crystal; symmetry; case; functional; density of states within about 0.2 eV of the Fermi level [states/eV per atom]; energy relative to the unstrained cell [meV/atom]; mean in-plane stress, positive in tension [GPa]
rhombohedral ordered Hf0.75Zr0.25N; R-3m, No. 166; under biaxial strain of +1% in the (10-10) plane; GGA-PBE; 0.300; 3.446; 4.744